{"compound": "a-InGaZnO (In:Ga:Zn = 3:1:1)", "system": "In atom (bonded to 6 O; 3.69 Å from the defect) at an O vacancy with one H 2.8 Å away (charge -1; as H on metal; the missing O was bonded to 3 In; the metals nearest to the vacant site are In at 1.6 Å, In at 1.8 Å, In at 2.3 Å, In at 3.2 Å and Ga at 3.6 Å)", "method": "HSE06 on r²SCAN geometries", "remark": "such values missed their lab check, which had only other elements; a learned potential made the glass; it may ionize in a larger cell; metals trap two of the electrons, and in HSE06 such forms are almost never as stable as charge +1", "¹¹⁵In quadrupolar coupling constant C_Q [MHz]": -289}
{"compound": "a-InGaZnO (In:Ga:Zn = 2:1:3)", "system": "In atom (bonded to 5 O at 2.08 to 2.42 Å), pristine, quenched model 4", "method": "HSE06 on r²SCAN geometries", "remark": "such values missed their lab check, which had only other elements; a learned potential made the glass", "¹¹⁵In quadrupolar coupling constant C_Q [MHz]": 279}
{"compound": "amorphous In-Ga oxide (In:Ga = 3:1)", "system": "In atom (bonded to 6 O; 3.95 Å from the defect) at an O vacancy (charge 0; the missing O was bonded to 4 In; nearest metals In at 1.7 Å, In at 2.3 Å, In at 2.6 Å, In at 2.7 Å and Ga at 2.9 Å)", "method": "r2SCAN meta-GGA", "remark": "such values missed their lab check, which had only other elements; a learned potential made the glass; it may ionize in a larger cell", "¹¹⁵In quadrupolar coupling constant C_Q [MHz]": 167, "electric-field-gradient (EFG) asymmetry η": 0.47}
{"compound": "a-InGaZnO (In:Ga:Zn = 1:2:1)", "system": "In atom (bonded to 4 O at 2.02 to 2.06 Å), pristine, quenched model 6", "method": "r2SCAN meta-GGA", "remark": "such values missed their lab check, which had only other elements; a learned potential made the glass", "¹¹⁵In quadrupolar coupling constant C_Q [MHz]": -180, "electric-field-gradient (EFG) asymmetry η": 0.45}
{"compound": "amorphous oxide of In and Ga in the atomic ratio 1:1", "system": "In atom (bonded to 6 O; 3.55 Å from the defect) at interstitial H (charge +1; as a hydroxyl; nearest metals In at 2.7 Å, In at 2.7 Å, In at 2.8 Å, Ga at 3.0 Å and Ga at 3.4 Å)", "method": "LAK on r²SCAN geometries", "remark": "such values missed their lab check, which had only other elements; a learned potential made the glass", "¹¹⁵In quadrupolar coupling constant C_Q [MHz]": -392}
{"compound": "amorphous In-Ga-Zn oxide (In:Ga:Zn = 5:1:3)", "system": "In atom (bonded to 5 O; 2.07 Å from the defect) at an O vacancy with one H 3.7 Å away (charge +1; as H on metal; the missing O was bonded to 3 In and 1 Zn; the metals nearest to the vacant site are Zn at 1.6 Å, In at 2.1 Å, In at 2.6 Å, Zn at 3.0 Å and In at 3.0 Å)", "method": "HSE06 on r²SCAN geometries", "remark": "such values missed their lab check, which had only other elements; a learned potential made the glass; the sign means little, as η is near 1", "¹¹⁵In quadrupolar coupling constant C_Q [MHz]": -196}
{"compound": "a-InGaZnO (In:Ga:Zn = 4:1:1)", "system": "In atom (bonded to 5 O; 3.57 Å from the defect) at an O vacancy (charge +2; the missing O was bonded to 3 In and 1 Ga; nearest metals Ga at 2.3 Å, In at 2.6 Å, In at 2.6 Å, In at 2.6 Å and Zn at 2.7 Å)", "method": "r2SCAN meta-GGA", "remark": "such values missed their lab check, which had only other elements; a learned potential made the glass", "¹¹⁵In quadrupolar coupling constant C_Q [MHz]": 187, "electric-field-gradient (EFG) asymmetry η": 0.84}
{"compound": "amorphous oxide of In and Zn in the atomic ratio 2:1", "system": "In atom (neighbours O at 2.12, 2.16, 2.16 and 2.20 Å; H at 1.82 Å; nearest metal In at 3.24 Å; 1.82 Å from the defect) at an O vacancy holding two H (charge 0; as two H on metals; the missing O was bonded to 4 In; nearest metals In at 1.7 Å, In at 2.4 Å, In at 2.4 Å, In at 2.8 Å and Zn at 3.7 Å)", "method": "LAK on r²SCAN geometries", "remark": "such values missed their lab check, which had only other elements; a learned potential made the glass; includes a lasting rearrangement of the glass", "¹¹⁵In quadrupolar coupling constant C_Q [MHz]": 196, "electric-field-gradient (EFG) asymmetry η": 0.69}
{"compound": "amorphous oxide of In and Zn in the atomic ratio 1:1", "system": "In atom (bonded to 5 O; 3.43 Å from the defect) at an O vacancy with one H 2.3 Å away (charge -1; as H on metal; the missing O was bonded to 1 In and 3 Zn; the metals nearest to the vacant site are In at 1.5 Å, Zn at 1.7 Å, Zn at 1.9 Å, Zn at 2.4 Å and Zn at 3.4 Å)", "method": "LAK on r²SCAN geometries", "remark": "such values missed their lab check, which had only other elements; a learned potential made the glass; it may ionize in a larger cell; metals trap two of the electrons, and in HSE06 such forms are almost never as stable as charge +1", "¹¹⁵In quadrupolar coupling constant C_Q [MHz]": 363}
{"compound": "amorphous oxide of In and Ga in the atomic ratio 2:1", "system": "In atom (with a share of the trapped electrons; neighbours O at 2.15, 2.15, 2.23, 2.25 and 2.33 Å; nearest metal In at 3.07 Å; 2.63 Å from the defect) at interstitial H (charge -1; as a hydroxyl; nearest metals In at 2.6 Å, In at 2.6 Å, Ga at 2.8 Å, Ga at 2.9 Å and In at 2.9 Å)", "method": "HSE06 on r²SCAN geometries", "remark": "such values missed their lab check, which had only other elements; a learned potential made the glass; it may ionize in a larger cell; metals trap two of the electrons, and in HSE06 such forms are almost never as stable as charge +1; includes a lasting rearrangement of the glass", "¹¹⁵In quadrupolar coupling constant C_Q [MHz]": 146, "electric-field-gradient (EFG) asymmetry η": 0.43}
{"compound": "amorphous In2O3 (a-In2O3)", "system": "In atom (bonded to 6 O; 3.59 Å from the defect) at an O vacancy holding one H (charge -1; as H on metal; the missing O was bonded to 4 In; nearest metals In at 1.9 Å, In at 2.2 Å, In at 2.4 Å, In at 2.4 Å and In at 3.4 Å)", "method": "r2SCAN meta-GGA", "remark": "such values missed their lab check, which had only other elements; a learned potential made the glass; it may ionize in a larger cell; metals trap two of the electrons, and in HSE06 such forms are almost never as stable as charge +1; includes a lasting rearrangement of the glass", "¹¹⁵In quadrupolar coupling constant C_Q [MHz]": 115, "electric-field-gradient (EFG) asymmetry η": 0.88}
{"compound": "amorphous oxide of In and Zn in the atomic ratio 1:2", "system": "In atom (bonded to 5 O at 2.05 to 2.39 Å), pristine, quenched model 6", "method": "HSE06 on r²SCAN geometries", "remark": "such values missed their lab check, which had only other elements; a learned potential made the glass", "¹¹⁵In quadrupolar coupling constant C_Q [MHz]": 266}
{"compound": "amorphous In-Zn oxide (In:Zn = 5:1)", "system": "In atom (bonded to 4 O and 1 H; to 5 O without the defect; 2.20 Å from the defect) at an O vacancy holding one H (charge +1; as H on metal; the missing O was bonded to 3 In; nearest metals In at 2.1 Å, In at 2.3 Å, In at 2.4 Å, Zn at 3.1 Å and In at 3.8 Å)", "method": "LAK on r²SCAN geometries", "remark": "such values missed their lab check, which had only other elements; a learned potential made the glass; the sign means little, as η is near 1", "¹¹⁵In quadrupolar coupling constant C_Q [MHz]": 261}
{"compound": "amorphous In-Ga-Zn oxide (In:Ga:Zn = 1:3:6)", "system": "In atom (neighbours O at 2.10, 2.11, 2.15 and 2.19 Å; H at 1.90 Å; nearest metal Zn at 3.22 Å; 1.9 Å from the defect) at an O vacancy holding two H (charge +2; as one H on metal and a hydroxyl; the missing O was bonded to 3 In and 1 Zn; nearest metals In at 2.2 Å, In at 2.4 Å, Zn at 2.5 Å, In at 3.1 Å and In at 3.2 Å)", "method": "LAK on r²SCAN geometries", "remark": "such values missed their lab check, which had only other elements; a learned potential made the glass; the sign means little, as η is near 1", "¹¹⁵In quadrupolar coupling constant C_Q [MHz]": -158, "electric-field-gradient (EFG) asymmetry η": 0.92}
{"compound": "a-InGaZnO (In:Ga:Zn = 10:1:1)", "system": "In atom (bonded to 5 O at 2.04 to 2.19 Å), pristine, quenched model 7", "method": "r2SCAN meta-GGA", "remark": "such values missed their lab check, which had only other elements; a learned potential made the glass", "¹¹⁵In quadrupolar coupling constant C_Q [MHz]": 280, "electric-field-gradient (EFG) asymmetry η": 0.78}
{"compound": "a-InGaZnO (In:Ga:Zn = 2:3:1)", "system": "In atom (neighbours O at 2.06, 2.07, 2.07, 2.09 and 2.43 Å; nearest metal Ga at 2.94 Å; 2.76 Å from the defect) at interstitial H (charge +1; as a hydroxyl; nearest metals In at 2.5 Å, In at 2.6 Å, In at 2.8 Å, In at 2.9 Å and Ga at 3.1 Å)", "method": "r2SCAN meta-GGA", "remark": "such values missed their lab check, which had only other elements; a learned potential made the glass", "¹¹⁵In quadrupolar coupling constant C_Q [MHz]": 498, "electric-field-gradient (EFG) asymmetry η": 0.37}